Simulation summary

At the DFT-PBE level, a 2D slab of calcium cadmium chloride (CaCdCl$_4$) (in-plane uniaxial ε = +3%, ⊥ shortest lattice translation) (remark: without LO-TO splitting) shows a highest phonon wavenumber at q = 0 (without LO–TO splitting) of 266 cm-1. According to DFT-PBEsol, thallium lead bromide (TlPbBr$_3$) (No. 221) (remark: without LO-TO splitting) has a highest phonon wavenumber at q = 0 (without LO–TO splitting) of 113 cm-1. At the DFT-PBEsol level, In$_2$GeSiO$_7$ (No. 8) (remark: without LO-TO splitting) shows a highest phonon wavenumber at q = 0 (without LO–TO splitting) of 1055 cm-1. According to MACE-MPA-0 (machine-learned potential), titanium tungsten nickel silicide (Ti$_2$WNiSi$_4$) (No. 6) (remark: without LO-TO splitting) has a highest phonon wavenumber at q = 0 (without LO–TO splitting) of 422 cm-1.